Simulation summary

Formula & Space group & Theory & Δ_SO (r2SCAN+SOC) [eV] & Valence-band-edge spin splitting calculated with r²SCAN [meV] & r2SCAN k-linear spin-splitting coefficient at the VBM [eV Å] & Proportion of Rashba-type spin texture at the VB edge calculated with r²SCAN [%] & r²SCAN spin-splitting energy ΔE at the CBM [meV] \\
\hline
BeAlAsTe & No. 160 & r²SCAN with spin-orbit coupling & 0.564 & 0.000 & 0.00 & 0.00 & 0.000 \\